| formula | space group | functional | avg. Bader vol. (Na) [Å³] | avg. Bader vol. (Au) [Å³] | avg. Bader vol. (H) [Å³] |
|---|---|---|---|---|---|
| Na₃AuH₄ | #31 | r²SCAN | 10.5 | 35.6 | 12.3 |